[SevenNet-0 (machine-learned potential)] O₆PbRu₂Sr (space group I4̄2m): volume per atom = 12.6 Å^3/atom
[PBEsol] ordered W₀.₅Mo₀.₅Si₂ (space group I4₁/amd), (001) surface plane, film thickness 7.8 Å: mean NN distance = 2.527 angstrom, distance between the top and bottom atomic planes of the slab = 6.314 angstrom, shortest interatomic distance = 2.511 angstrom
[PBEsol] Hg₃MgTe₅Zn (space group Imm2), neutral Zn-on-Hg antisite defect (site 3 of 3), 30-atom host supercell, chemical potentials taken from the elemental phases: defect formation enthalpy ΔHf = -0.49 eV
[PBEsol] FeMnNi₄Pt₂ (space group I4/mmm): net magnetization = 1.21 μB per atom
[MACE-MPA-0 (machine-learned potential)] CaGeSi (space group R3m): bulk modulus B = 65 GPa
[PBE+D3(BJ)] ordered Hf₀.₅Zr₀.₅S₂ (space group P2/m): lattice parameter a = 5.735 angstrom, b lattice parameter = 3.618 angstrom, c-axis lattice parameter = 6.262 angstrom, D_calc = 5.087 g/cm^3, mean NN distance = 2.539 angstrom, conventional-cell β = 90.03 deg
[PBE] RuNiAgAl2 (space group I4mm): lattice parameter a = 3.150 angstrom, c-axis lattice parameter = 14.41 angstrom
[PBEsol] monoclinic ZrO2 (space group P21/c), H substituting for O (3-fold site), 1 in 16 (remark: doubtful): total spin moment ms of the cell = 0.171 Bohr magnetons, max. atomic spin moment ms = 0.032 Bohr magnetons
[r2SCAN] strontium iron arsenide (SrFe₂As₂) (space group I4/mmm), (100) surface plane, film thickness 7.9 Å: average DOS within approximately ±0.2 eV of the Fermi level = 0.481 states/eV per atom, spin polarization near the Fermi level = -6.75 %, max. atomic spin moment ms = 2.700 Bohr magnetons
[r2SCAN] C₂N₃Nb₅ (space group P6̄m2): average DOS within approximately ±0.4 eV of the Fermi level = 0.406 states/eV per atom
[PET-OMat-S (machine-learned potential)] Al₂C₄Ta₃Ti₃ (space group P3̄m1), Nb atom occupying a Ta lattice site (6-fold site), site fraction 1/12: energy of substitution = 0.27 eV
[PET-OMat-S (machine-learned potential)] cuprite dicopper oxide, (111) surface plane, film thickness 4.9 Å: E_surf = 0.81 J/m^2